First-principles data

Formula, Symmetry, Method, Result
K4NaCe3S8, #166, r²SCAN+rVV10, minimum cerium–sulfur bond distance d_min 2.76 Å; minimum sodium–sulfur bond distance d_min 2.91 Å; minimum potassium–sulfur bond distance d_min 3.12 Å
Co3Pt2Ga8, Cmmm, r²SCAN, minimum cobalt–gallium bond distance d_min 2.41 Å; minimum platinum–gallium bond distance d_min 2.51 Å
Ag7IrF12, #2, r²SCAN, minimum iridium–fluorine bond distance d_min 1.92 Å; minimum silver–fluorine bond distance d_min 2.24 Å
Y3RhZn, #69, r²SCAN, nearest-neighbour spacing d(Zn–Zn) 2.42 Å; minimum yttrium–rhodium bond distance d_min 2.93 Å
Cr9(PO4)8, #2, r²SCAN+U, minimum phosphorus–oxygen bond distance d_min 1.49 Å; minimum chromium–oxygen bond distance d_min 1.86 Å
Sr3Zn2In2, #12, r²SCAN, nearest-neighbour spacing d(Zn–Zn) 2.57 Å; minimum zinc–indium bond distance d_min 2.86 Å; minimum strontium–zinc bond distance d_min 3.27 Å
Rb3NpPu2Te6, C2/m, r²SCAN+rVV10, minimum plutonium–tellurium bond distance d_min 3.16 Å; minimum neptunium–tellurium bond distance d_min 3.17 Å; minimum rubidium–tellurium bond distance d_min 3.63 Å
Na2Pb3NpS6, #12, r²SCAN+rVV10, minimum neptunium–sulfur bond distance d_min 2.69 Å; minimum sodium–sulfur bond distance d_min 2.87 Å; minimum lead–sulfur bond distance d_min 2.87 Å
SrPdGa2, #63, r²SCAN, minimum palladium–gallium bond distance d_min 2.58 Å; minimum strontium–palladium bond distance d_min 3.05 Å
V4Co2Ir3, #12, r²SCAN, minimum vanadium–cobalt bond distance d_min 2.54 Å; minimum vanadium–iridium bond distance d_min 2.55 Å
La4IrTe2S, #10, r²SCAN+rVV10, minimum lanthanum–iridium bond distance d_min 2.86 Å; minimum lanthanum–sulfur bond distance d_min 2.97 Å; minimum lanthanum–tellurium bond distance d_min 3.22 Å
C15H18N4, #2, r²SCAN+rVV10, minimum carbon–hydrogen bond distance d_min 1.08 Å; minimum carbon–nitrogen bond distance d_min 1.33 Å; nearest-neighbour spacing d(C–C) 1.36 Å
BaEu2I6, #162, r²SCAN+rVV10, minimum europium–iodine bond distance d_min 3.23 Å; minimum barium–iodine bond distance d_min 3.43 Å
VCo8, #139, r²SCAN, nearest-neighbour spacing d(Co–Co) 2.46 Å; minimum vanadium–cobalt bond distance d_min 2.51 Å
CsCaInCl6, #149, r²SCAN+rVV10, minimum indium–chlorine bond distance d_min 2.53 Å; minimum calcium–chlorine bond distance d_min 2.72 Å; minimum cesium–chlorine bond distance d_min 3.43 Å
Na4MnSbO6, #1, r²SCAN+U, minimum antimony–oxygen bond distance d_min 1.96 Å; minimum manganese–oxygen bond distance d_min 1.97 Å; minimum sodium–oxygen bond distance d_min 2.23 Å
Cu2Au3, #12, r²SCAN, minimum copper–gold bond distance d_min 2.67 Å
HfZrCo2Sb2, Pm, r²SCAN, minimum cobalt–antimony bond distance d_min 2.60 Å; minimum hafnium–cobalt bond distance d_min 2.61 Å; minimum zirconium–cobalt bond distance d_min 2.62 Å
KScNpCl6, #15, r²SCAN+U, minimum scandium–chlorine bond distance d_min 2.56 Å; minimum neptunium–chlorine bond distance d_min 2.75 Å; minimum potassium–chlorine bond distance d_min 3.12 Å
C8H21NO3Se, #2, r²SCAN+rVV10, minimum hydrogen–oxygen bond distance d_min 1.01 Å; minimum carbon–hydrogen bond distance d_min 1.09 Å; minimum carbon–nitrogen bond distance d_min 1.51 Å; minimum oxygen–selenium bond distance d_min 1.65 Å
Rb2CeF6, #71, r²SCAN, minimum cerium–fluorine bond distance d_min 2.20 Å; minimum rubidium–fluorine bond distance d_min 2.80 Å
Ni7AlSb2As2, I4/mmm, r²SCAN, minimum nickel–arsenic bond distance d_min 2.30 Å; minimum nickel–aluminum bond distance d_min 2.50 Å; nearest-neighbour spacing d(Ni–Ni) 2.50 Å; minimum nickel–antimony bond distance d_min 2.58 Å
CdGa4Bi4S, #160, r²SCAN+rVV10, minimum gallium–sulfur bond distance d_min 2.32 Å; minimum cadmium–sulfur bond distance d_min 2.67 Å; minimum gallium–bismuth bond distance d_min 2.71 Å
Ni5Zn, #12, r²SCAN, nearest-neighbour spacing d(Ni–Ni) 2.44 Å; nearest-neighbour spacing d(Zn–Zn) 2.50 Å